Computed values

formula, space group, case, theory, remark, result
HfO2, No. 29, "nitrogen–nitrogen defect pair (N_O–N_O), charge +3, spin 1/2, on the O site with 3 Hf at a mean 2.10 Å and the O site with 4 Hf at a mean 2.18 Å, about C1 symmetry, nucleus: O with 3 Hf at 2.04 to 2.16 Å, 2.62 Å from the atom with the most spin", HSE06, the electron may be partly the host's own, isotropic hyperfine interaction with the oxygen-17 nucleus -9.63 MHz; A_dip(¹⁷O) (A∥ = A_iso + 2A_dip) -3.98 MHz; e²qQ/h for ¹⁷O 1.08 MHz; asymmetry parameter of the electric-field-gradient (EFG) tensor 0.74; Voronoi spin population of the atom 0.023 electrons; Ns↑ − Ns↓ in the atom's PAW sphere 0.001 electrons
monoclinic ZrO2, -, "chromium atom occupying a zirconium lattice site, charge -2, spin 2, about C1 symmetry, nucleus: O with 1 Cr at 2.00 Å and 2 Zr at 2.00 to 2.10 Å, 2.0 Å from the atom with the most spin", r2SCAN on HSE06 geometries, in a test radical the isotropic part was over 25% off the all-electron value, isotropic hyperfine interaction with the oxygen-17 nucleus 1.91 MHz; A_dip(¹⁷O) (A∥ = A_iso + 2A_dip) 0.37 MHz
HfZrO4, No. 7, "silicon–tantalum defect pair (Si_Hf–Ta_Hf), polar orthorhombic phase, Hf and Zr in alternate (001) planes, charge 0, spin 1/2, about C1 symmetry, nucleus: O with 2 Zr at 2.08 to 2.13 Å and 1 Ta at 2.14 Å, 2.14 Å from the atom with the most spin", PBEsol on HSE06 geometries, this charge is never the stable one, isotropic hyperfine interaction with the oxygen-17 nucleus 2.06 MHz; A_dip(¹⁷O) (A∥ = A_iso + 2A_dip) -3.74 MHz; e²qQ/h for ¹⁷O 0.88 MHz; Voronoi spin population of the atom 0.040 electrons
MgO, -, "boron–boron defect pair (B_Mg–B_Mg), charge +1, spin 1/2, about C2 symmetry, nucleus: O with 6 Mg at 2.01 to 2.15 Å, 4.04 Å from the atom with the most spin, mean of 2 alike", PBEsol on HSE06 geometries, this charge is never the stable one, isotropic hyperfine interaction with the oxygen-17 nucleus -1.77 MHz; A_dip(¹⁷O) (A∥ = A_iso + 2A_dip) -0.45 MHz; e²qQ/h for ¹⁷O -0.33 MHz; Voronoi spin population of the atom 0.003 electrons
α-Al2O3, -, "magnesium–copper defect pair (Mg_Al–Cu_i), charge -1, spin 1/2, about C3 symmetry, nucleus: O with 4 Al at 1.85 to 1.98 Å, 3.39 Å from the atom with the most spin, mean of 3 alike", DD-PBE0 on HSE06 geometries, this charge is never the stable one, isotropic hyperfine interaction with the oxygen-17 nucleus -5.09 MHz; A_dip(¹⁷O) (A∥ = A_iso + 2A_dip) -0.47 MHz; e²qQ/h for ¹⁷O 2.62 MHz; Voronoi spin population of the atom 0.004 electrons